CoNiSi (space group F-43m, cubic); DFT (r2SCAN); mean atomic volume 12.7 Å3/atom
rutile NiF2 (space group P42/mnm, tetragonal), +3% (001) biaxial strain; DFT-PBEsol (remark: doubtful); strain perpendicular to the (001) plane -3.285 %